DFT results

- AlB$_{2}$As$_{3}$ (space group P3m1, trigonal): SevenNet-l3i5 (machine-learned potential) atomic volume 16.4 Å³ per atom
- BaCo4Cu5Ge4 (space group I4/mcm): DFT (PBE) ΔH$_{f}$ -0.10 eV/atom